Computed values

With DFT-r2SCAN, we obtain for a (110)-oriented surface of pyrochlore scandium pyrosilicate (No. 227) (remark: may be polar) a surface energy of 1.87 J/m².
With DFT-r2SCAN, we obtain for a (110)-oriented surface of KNaO14Si4Ta2 (No. 7) (remark: perhaps lowered by a distortion) a surface energy of 1.46 J/m².